{"compound": "tetragonal TlNbO3", "space_group": "#99", "method": "HSE06", "enthalpy of formation [eV atom⁻¹]": -2.20}
{"compound": "monoclinic PtPdPb", "space_group": "#12", "method": "PET-OMat-S (machine-learned potential)", "remark": "without LO-TO splitting", "ω_max(Γ) [cm-1]": 137}
{"compound": "hcp Sc", "space_group": "P63/mmc", "method": "TPSS", "near-Fermi-level density of states (DOS, window half-width ≈ 0.4 eV) [states/eV per atom]": 1.706}
{"compound": "Ti2CuGe", "space_group": "P4/mmm", "method": "r²SCAN", "enthalpy of formation [eV atom⁻¹]": -0.39}